First-principles data

Within HSE06, BaSrAgZn (R3m) is found to have a V/N of 39 Å3/atom.